Calculated properties

1. bare Mo(110) slab, Si atom (in C3H9Si; bonded to 3 C, and to 3 Mo of the surface) of reacted SiMe3Cl (split into C3H9Si (on Mo) and Cl (on Mo)), coverage = 0.89/nm2: RPBE ΔSCF on r²SCAN+rVV10 geometries (remark: not checked against measurements; other products may be lower) Si 2p3/2 core-level shift (CLS) referenced to Si with 3 C and one Cl as neighbors in the free chlorotrimethylsilane molecule, with the adsorbate-free substrate's work function added -2.51 eV
2. non-crystalline InGaZnO4 carrying 6.9 OH per nm² of surface, Si atom (bonded to 4 Cl, and to 2 O of the surface) of intact adsorbed SiCl4, coverage = 0.86/nm2: PBEsol ΔSCF on r²SCAN+rVV10 geometries (remark: not checked against measurements; one small patch, and a learned potential made the glass; the surface is metastable, as it has a lower form; at best metastable, as a reacted form is lower) XPS chemical shift of Si 2p3/2 vs. Si bonded to 4 Cl in SiCl4(g) -2.02 eV
3. hydroxylated monoclinic HfO2 (001) facet with 7.6 μ-OH groups per nm², Si atom (in C3H9Si; bonded to 3 C, and to O of the surface) of reacted SiMe3Cl (split into C3H9Si (on O) and Cl (on Hf)), coverage = 0.95/nm2: HSE06 ΔSCF on r²SCAN+rVV10 geometries (remark: not checked against measurements; other products may be lower) Si 2p3/2 photoelectron line shift in binding energy, with Si coordinated to 3 C and one Cl in TMCS vapor set to zero -1.01 eV
4. silanol-terminated SiO2 (α-cristobalite, (101) face) with 4.9 single ≡Si–OH sites per nm², Si atom (in Cl4H2NSi2; bonded to 3 Cl and Si) of the adsorbed product of the step O-Si(SiCl3)Cl2* + NH3 → O-Si(SiCl3)Cl(NH2)* + HCl (earlier: Si2Cl6 binds at O-H and loses Cl as HCl; SiCl3 = trichlorosilyl), coverage = 0.61/nm2: r²SCAN ΔSCF on r²SCAN+rVV10 geometries (remark: not checked against measurements; the product may have lower forms) Si 2p3/2 core-electron binding energy shift (ΔCEBE) relative to Si bound to 3 Cl and Si in an isolated Si2Cl6 molecule -0.41 eV, initial-state Si 2p3/2 binding energy shift with respect to Si bound to 3 Cl and another Si in gaseous Si2Cl6 0.09 eV, final-state contribution to the Si 2p3/2 core-level shift relative to Si bonded to 3 Cl and Si in gas-phase Si2Cl6 -0.50 eV
5. (0001) face of beta-Si3N4 bearing 6.0 NH2 and 6.0 NH species per square nanometre, Si atom (in C6H15O3Si; bonded to 3 O, and to N of the surface) of the adsorbed product of the step N-H* + Si(OEt)4 → N-Si(OEt)3* + EtOH, coverage = 0.67/nm2: PBEsol ΔSCF on r²SCAN+rVV10 geometries (remark: not checked against measurements; the product may have lower forms) core-level Si 2p3/2 binding-energy shift (relative to Si bonded to 4 O in gaseous Si(OEt)4) -1.45 eV
6. bare (100)-oriented silicon surface with asymmetric dimers in a primitive (2×2) pattern, Si atom (bonded to 4 I) of intact adsorbed SiI4, coverage = 0.85/nm2: PBEsol ΔSCF on r²SCAN+rVV10 geometries (remark: not checked against measurements; at best metastable, as a reacted form is lower; less sure, as electrons probably drifted into a level that the hole pulls down) XPS chemical shift of Si 2p3/2 vs. Si bonded to 4 I in SiI4(g) -1.97 eV
7. bare Ru(0001), Si atom (in C2H6Si; bonded to 2 C, and to 3 Ru of the surface) of the adsorbed product of the step SiMe3* → SiMe2* + Me* (earlier: SiMe3(NMe2) dissociates at its bond to NMe2), coverage 0.99 per nm²: PBEsol ΔSCF on r²SCAN+rVV10 geometries (remark: not checked against measurements; the product may have lower forms) core-level Si 2p3/2 binding-energy shift (relative to Si bonded to N and 3 C in gaseous SiMe3(NMe2), after adding the adsorbate-free surface's work function) -1.44 eV
8. bare W(110) slab, Si atom (in F3Si; bonded to 3 F, and to W of the surface) of reacted SiF4 (split into F3Si (on W) and F (on W)), coverage = 0.88/nm2: PBEsol ΔSCF on r²SCAN+rVV10 geometries (remark: not checked against measurements; other products may be lower) XPS chemical shift of Si 2p3/2 vs. Si bonded to 4 F in SiF4(g) (adsorbate-free surface work function added) -4.96 eV
9. clean α-Al2O3(0001) slab, Si atom (bonded to 4 F, and to O of the surface) of intact adsorbed SiF4, coverage = 0.73/nm2: r²SCAN ΔSCF on r²SCAN+rVV10 geometries (remark: not checked against measurements; partly dissociated, with a bond stretched by over 18%; a bond of the surface opens) XPS chemical shift of Si 2p3/2 vs. Si bonded to 4 F in SiF4(g) -1.92 eV, initial-state component of the Si 2p3/2 binding energy shift with respect to Si coordinated by 4 F atoms in gaseous SiF4 -0.22 eV, final-state relaxation contribution to the Si 2p3/2 chemical shift from silicon bonded to 4 fluorine atoms in the free SiF4 molecule -1.70 eV
10. bare NiAl (110) substrate, Si atom (in H7NSi3; bonded to 2 H and N, and to 2 Ni and Al of the surface) of reacted trisilylamine (split into H7NSi3 (on Al and Ni) and 2 × H (on Ni)), coverage = 1.08/nm2: r²SCAN ΔSCF on r²SCAN+rVV10 geometries (remark: not checked against measurements; other products may be lower) Si 2p3/2 core-level shift with respect to gaseous SiH3(NSi2H6) (its Si bound to 3 H and N) after addition of the adsorbate-free surface work function -2.02 eV, initial-state part of the Si 2p3/2 shift (relative to Si bonded to 3 H and N in gaseous SiH3(NSi2H6), after adding the adsorbate-free surface's work function) 1.18 eV, final-state (screening) part of the Si 2p3/2 shift (relative to Si bonded to 3 H and N in gaseous SiH3(NSi2H6), after adding the adsorbate-free surface's work function) -3.20 eV
11. (10-10) surface of AlN with one OH group bound to each outermost aluminum atom and one hydrogen atom to each outermost nitrogen atom, Si atom (in C3H9Si; bonded to 3 C, and to O of the surface) of the adsorbed product of the step O-H* + SiMe3(NMe2) → O-SiMe3* + HNMe2, coverage = 1.08/nm2: HSE06 ΔSCF on r²SCAN+rVV10 geometries (remark: not checked against measurements; the surface is metastable, as it has a lower form; the product may have lower forms) EB(Si 2p3/2) − EB(Si 2p3/2, Si bonded to N and 3 C in SiMe3(NMe2) gas) -0.38 eV
12. Ir(111) with one fcc-bound O atom per four top-layer Ir atoms (2×2 periodicity), Si atom (bonded to 3 H and N; one of 3 alike) of intact adsorbed trisilylamine, coverage = 0.98/nm2: r²SCAN ΔSCF on r²SCAN+rVV10 geometries (remark: not checked against measurements; at best metastable, as a reacted form is lower) Si 2p3/2 core-level shift with respect to gaseous SiH3(NSi2H6) (its Si bound to 3 H and N) after addition of the adsorbate-free surface work function -0.88 eV, initial-state part of the Si 2p3/2 shift (relative to Si bonded to 3 H and N in gaseous SiH3(NSi2H6), after adding the adsorbate-free surface's work function) 1.23 eV, final-state (screening) part of the Si 2p3/2 shift (relative to Si bonded to 3 H and N in gaseous SiH3(NSi2H6), after adding the adsorbate-free surface's work function) -2.11 eV
13. pristine NiSi(010) in the Pnma setting with b as the smallest lattice parameter, Si atom (bonded to 3 H and N) of intact adsorbed trisilylamine, coverage = 0.89/nm2: PBEsol ΔSCF on r²SCAN+rVV10 geometries (remark: not checked against measurements; the thin slab distorts; the surface is metastable, as it has a lower form; partly dissociated, with a bond stretched by over 18%; at best metastable, as a reacted form is lower) Si 2p3/2 core-level shift with respect to gaseous SiH3(NSi2H6) (its Si bound to 3 H and N) after addition of the adsorbate-free surface work function -1.13 eV
14. bare RuAl (110) substrate, Si atom (bonded to 2 F, and to 2 Ru of the surface) of intact adsorbed SiF2, coverage = 1.00/nm2: r²SCAN ΔSCF on r²SCAN+rVV10 geometries (remark: not checked against measurements) XPS chemical shift of Si 2p3/2 vs. Si bonded to 2 F in SiF2(g) (adsorbate-free surface work function added) -5.15 eV, Si 2p3/2 BE shift due to initial-state effects, relative to Si with bonds to 2 F in SiF2 vapor, with the adsorbate-free surface's WF added -0.69 eV, Si 2p3/2 binding-energy shift due to final-state effects, relative to silicon bonded to 2 fluorine atoms in gaseous SiF2, after adding the work function of the surface without adsorbates -4.46 eV
15. bare (100)-oriented germanium surface with asymmetric dimers in a primitive (2×2) pattern, Si atom (in Cl3Si; bonded to 3 Cl, and to Ge of the surface) of reacted SiCl4 (split into Cl3Si (on Ge) and Cl (on Ge)), coverage = 0.78/nm2: HSE06 ΔSCF on r²SCAN+rVV10 geometries (remark: not checked against measurements; other products may be lower) XPS chemical shift of Si 2p3/2 vs. Si bonded to 4 Cl in SiCl4(g) -3.13 eV
16. bare MgO (100) substrate, Si atom (in C3H9Si; bonded to 3 C, and to O of the surface) of reacted SiMe3Cl (split into C3H9Si (on O) and Cl (on Mg)), coverage = 0.71/nm2: HSE06 ΔSCF on r²SCAN+rVV10 geometries (remark: not checked against measurements; other products may be lower) Si 2p3/2 photoelectron line shift in binding energy, with Si coordinated to 3 C and one Cl in TMCS vapor set to zero -1.42 eV
17. bare Cu(111), Si atom (bonded to 3 C and Cl) of intact adsorbed SiMe3Cl, coverage 1.14 per nm²: PBEsol ΔSCF on r²SCAN+rVV10 geometries (remark: not checked against measurements; the hole is probably overscreened in this small cell) Si 2p3/2 core-level shift (CLS) referenced to Si with 3 C and one Cl as neighbors in the free chlorotrimethylsilane molecule, with the adsorbate-free substrate's work function added -0.66 eV